Compound & Space group & Case & Method & Remark & Result \\
\hline
(10$\bar{1}$4)-oriented CoCl$_{2}$ surface & - & reaction CoBr* + Cl* + HBr(g) → CoBr2* + HCl(g) at a top Co atom (originally bonded to 5 Cl), cell area 1.49 nm² & HSE06-D3(BJ)//r²SCAN+rVV10 & not checked against measurements & reaction energy of the ligand's uptake -0.17 eV \\
B2H6 adsorbed on dried amorphous SiO2, with strained, exposed Si and 1.4 free OH per nm² & - & coverage 0.69 per nm², intact & r²SCAN+rVV10 & one small patch, and a learned potential made the glass; the surface is metastable, as it has a lower form & sum of the net atomic Bader charges over the adsorbate 0.01 e; vacuum energy level shift on adsorption -0.05 eV \\
w-aluminum nitride & - & As incorporated on the Al sublattice (AsAl), uncharged & PBEsol & - & radial distance R of the 3 nearest N atoms from As 1.95 Å; force constant k of the As–N stretch (3 nearest N atoms) 8.3 eV/Å²; 4th shortest As–N interatomic distance 2.63 Å; bond-stretching force constant k between As and its 4th closest N atom 0.4 eV/Å² \\
initially bare Rh(111), after adsorbing 4.0 H per nm² & - & removal of one surface atom as Rh(g), 0.75 nm² cell & r²SCAN+rVV10 & not checked against measurements; an upper bound; its electronic state is in doubt; r2SCAN+rVV10's magnetism here may be an artefact & ΔE$_{removal}$ at the most favorable site found, with any ligands drawn from the surface 7.11 eV \\
amorphous In-Ga-Zn-O (In:Ga:Zn = 10:1:1) & - & In atom (bonded to 6 O at 2.11 to 2.32 Å), defect-free, melt-quenched sample 1 & LAK on r²SCAN geometries & such values missed their lab check, which had only other elements; a learned potential made the glass & ¹¹⁵In NMR quadrupolar coupling parameter C_Q 176 MHz \\
cubic TaC (tantalum monocarbide) & Fm$\bar{3}$m, #225 & Ti diffusing interstitially & HSE06 on r²SCAN geometries & not checked against measurements; a hybrid on so coarse a k-mesh is unreliable in a metal & 3D migration barrier 0.77 eV \\
near-interfacial V_O defect with one H atom added, a-Al$_{2}$O$_{3}$ on a-In$_{3}$GaZn$_{2}$O$_{8}$ & - & within non-crystalline Al$_{2}$O$_{3}$, 0.4 Å from interface no. 2 & HISS & one site in one model; a nearby site is lower; a lower state of another sort isn't counted; includes a wider rearrangement of the stack; a lower structure may be missing; the passivant doesn't stay bonded at the defect; its depth differs with its charge; not checked against measurements & E$_{bind}$ of H (isolated-atom reference, positive = stable against loss of the atom), E$_{F}$ at the amorphous In$_{3}$GaZn$_{2}$O$_{8}$ VBM 5.02 eV; detachment energy of hydrogen as a free atom when the Fermi level lies at midgap of amorphous In$_{3}$GaZn$_{2}$O$_{8}$ 3.43 eV \\
wet-chemical oxidation by aqueous H$_{2}$O$_{2}$ of the Si-Si bond of SiHF-Si on a Si(100)-like edge of a 10-atom Si cage cluster passivated with H & - & 3 additional explicit water molecules, 1 M etchant, stepwise oxidation & ωB97M-V/C-PCM//B3LYP-D4 & this method missed its lab check; in ωB97M-V/SMD it lies below a neighboring minimum, so is no barrier from that side & Gibbs energy of activation for TS1 measured from the separated reactants (Si-O formation and H transfer, 25 °C) 45.1 kJ mol⁻¹ \\
monoclinic HfO2 & P21/c & interstitial Au, charge 0, spin 1/2, about C1 symmetry, nucleus: O with 4 Hf at 2.06 to 2.46 Å and 1 Au at 2.35 Å, 2.35 Å from the atom with the most spin & HSE06 & this charge is never the stable one & net p-electron spin within the atom's projector augmented-wave sphere 0.061 electrons \\
monoclinic HfO$_{2}$(001) film on an amorphous SiO$_{2}$ substrate & - & O vacancy (charge -1; spin moment 1 μB; 0.5 Å into the monoclinic HfO2 from the interface; nearest its centre are Si at 1.8 Å, Hf at 2.0 Å and Hf at 2.4 Å) in a stack & PBEsol on HSE06 geometries & atoms' shifts narrowly missed their lab check; one small model of the interface & Si 2p ΔBE due to the defect (initial state, single atom, r = 1.8 Å from the defect centre) -1.71 eV; Hf 4f ΔBE due to the defect (initial state, single atom, r = 2.0 Å from the defect centre) -1.03 eV; Hf 4f ΔBE due to the defect (initial state, single atom, r = 2.4 Å from the defect centre) -0.50 eV; O 1s ΔBE due to the defect (initial state, single atom, r = 2.4 Å from the defect centre) -0.32 eV; O 1s ΔBE due to the defect (initial state, single atom, r = 2.6 Å from the defect centre) -0.75 eV; initial-state contribution to the defect-induced O 1s binding-energy shift ΔE$_{B}$ of an individual atom 2.8 Å from the defect center (algebraically lower of 2 distinct shifts at that distance) -0.92 eV \\
H$_{3}$PO$_{4}$-assisted hydrolysis of the Si–O bond in the silicon oxynitride cluster model Si(NHSiH$_{3}$)$_{2}$(OH)-OSiH$_{3}$ in aqueous solution & - & explicit solvation by 3 further H2O, 1 mol dm⁻³ etchant, by an associative mechanism & PBE0-D3(BJ)/SMD//B3LYP-D4 & this method missed its lab check; in ωB97M-V/SMD it lies below a neighboring minimum, so is no barrier from that side & relative Gibbs energy of TS2 (hydrogen transfer, 25 °C, separated reactants as zero) 30.7 kJ mol⁻¹; Gibbs free energy of TS3 (H transfer) relative to the separated reactants at 25 °C 49.7 kJ mol⁻¹ \\
CuAl2 & I4/mcm & free-standing 0.57 nm thick (110) film, 5 atomic layers, both faces Al-terminated and cut 1.35 Å above the next Al layer, with 4.9 F atoms/nm² adsorbed in an ordered layer on the top face & PBEsol on rescaled r²SCAN geometries & not checked against measurements & surface binding energy per adsorbed F atom with respect to ½ F$_{2}$ (negative if favourable, not ZPE-corrected) -4.59 eV \\